First-principles data

According to r2SCAN+rVV10, AlMe2Cl adsorbed on fluorinated bixbyite In2O3(111), with 10.1 F per nm² (coverage 0.56 per nm², intact) (remark: one of several forms of this termination; a bond of the surface opens) has a surface preparation energy (distortion to the adsorption geometry) of 1.23 eV, a deformation energy of the adsorbate of 0.98 eV, an adsorbate-surface interaction energy relative to the deformed fragments of -4.72 eV and a dispersion component of the adsorption energy from the nonlocal correlation functional of -0.37 eV.

At the ωB97M-V/SMD//B3LYP-D4 with no outer waters level, aqueous [WO2(C6H5O7)(OH)]²⁻ (distorted octahedral, singlet, ligand bound by 1 alcohol O and 2 carboxyl O, protonated at carboxyl O; ligand, in any protonation state: citrate) shows an intrinsic atomic orbital (IAO) charge of the W atom of 2.04 e, an intrinsic atomic orbital charge on the citrate ligand of -2.05 e, an intrinsic atomic orbital (IAO) charge of the hydroxo ligand of -0.44 e, an average IAO charge per oxo ligand of -0.77 e and a max q_IAO(H) of 0.403 e.

According to r2SCAN+rVV10, methoxo(methyl)bis(methylcyclopentadienyl)hafnium adsorbed on a full inhibitor layer of ethanol (bound by EtOH → C2H5O* + ½ H2; 5.7 per nm²), less one molecule per cell, on clean (0001) facet of Ru (1.57 nm² cell) has a d_min(H_molecule–H_inhibitor) of 2.14 Å, a Hf height of the precursor above the pristine layer's top heavy atom of 3.0 Å and a q_Bader of the adsorbed molecule of 0.00 e.

According to PBEsol (partly with r2SCAN force constants) + T-matrix and Boltzmann transport, Be_{In} in ZB InP (charge -1, no free-carrier scattering, 1e20 defects/cm³, 300 K, relaxation-time approximation) (remark: the same calculation in r2SCAN missed its lab check on dopants that give free carriers; the defect's scattering is probably a little low) has a cut-off frequency below which phonon modes account for 50% of the lattice heat conduction of 1.2 THz and a phonon MFP Λ at κ_cum/κ_L = 50% of 480 nm.

According to scalar-relativistic LDA, an isolated pair of neutral Ru and Sb atoms (lowest electronic state found, spin-unrestricted) (remark: unlike r2SCAN's) has a number of unpaired electrons (n_α − n_β) at r = 1.2 Å of 1.

According to r2SCAN+rVV10, initially clean β-Si₃N₄(101̄0) with 9.1 Cl/nm² adsorbed (1.32 nm² cell) (remark: a rebuilt layer, which a real surface needn't reach; from a provisional projection) has an avg. ICOHP (N–Si back bonds, intact), before modification, surface N binding 1 added Cl of -10.63 eV and a post-modification mean ICOHP of surviving back bonds to Si at surface N bonded to 1 added Cl of -8.22 eV.

According to RPBE//r2SCAN+rVV10, the reaction triazole → C2H3N3* (with its ring open; triazole = 1,2,4-triazole) on clean (110) facet of Mo (1.12 nm² cell) (remark: r2SCAN+rVV10 missed its lab check on barriers) has an energy barrier with respect to the adsorbed state of 0.43 eV and a transition-state level, with the zero of energy at the separated reactants of -0.35 eV.

According to HSE06 on r2SCAN geometries, an O atom (bonded to 1 Ga and 2 Zn; 3.76 Å from the defect) at interstitial H (charge -1; as H on metal; nearest metals Zn at 1.6 Å, Zn at 1.7 Å, Zn at 3.2 Å, Zn at 3.2 Å and Zn at 3.2 Å) in amorphous Ga-Zn mixed oxide with a molar Ga-to-Zn ratio of 1:5 (remark: such values missed their lab check; a learned potential made the glass; usually not the lowest form at this charge) has a C_Q (e²qQ/h) of ¹⁷O of 4.83 MHz.

At the LAK on r2SCAN geometries level, a Zn atom (bonded to 4 O; 3.43 Å from the defect) at interstitial H (charge -1; as a hydroxyl; nearest metals Zn at 2.4 Å, Zn at 2.4 Å, Zn at 2.5 Å, In at 2.7 Å and In at 3.0 Å) in amorphous In-Zn oxide (In:Zn = 1:1) (remark: such values missed their lab check; a learned potential made the glass; it may ionize in a larger cell; metals trap two of the electrons, and in HSE06 such forms are almost never as stable as charge +1) shows a ⁶⁷Zn quadrupolar coupling constant C_Q of 31.8 MHz.

According to HSE06 (relaxed in HSE06), oxygen vacancy occupied by one hydrogen atom in amorphous InGaZnO₄ (quench rate 270 K/ps) (Fermi level at the conduction band minimum, against ½O2 and ½H2) (remark: a learned potential made the glass; not checked against measurements) has a formation energy standard deviation among defect sites, charge +1 of 0.41 eV.

At the transition-state theory on optB88-vdW//r2SCAN+rVV10 level, H2 adsorbed on a full inhibitor layer of pivalic acid (bound by tBuCOOH + OH* → C5H9O2* + H2O; 0.7 per nm²) on methylated amorphous SiO₂ with 2.8 Si-CH₃/nm² and 1.4 OH/nm² (model of SiOCH) (1.45 nm² cell) (remark: r2SCAN+rVV10 missed its lab check on layers' densities and losses; one patch of a glass that a learned potential made; the slab may have a lower form) shows an Arrhenius activation energy for molecular desorption (250 °C) of 0.06 eV, a log10 of the rate constant for non-dissociative desorption in s⁻¹ at 150 °C of 11.2, a log10 of the rate constant for non-dissociative desorption in s⁻¹ at 250 °C of 11.4, a log10 of the rate constant for non-dissociative desorption in s⁻¹ at 350 °C of 11.5 and a log10 of the rate constant for non-dissociative desorption in s⁻¹ at 450 °C of 11.5.

At the scalar-relativistic LDA level, an isolated pair of neutral Tc and Os atoms (lowest electronic state found, classical scattering by the repulsive part of the potential, by centre-of-mass energy) (remark: not checked against measurements) shows a σ_MT(E = 100 eV) of 4.67 Å², a σ_MT(E = 300 eV) of 3.24 Å², a σ_MT(E = 1000 eV) of 1.95 Å² and a σ_MT(E = 3000 eV) of 1.10 Å².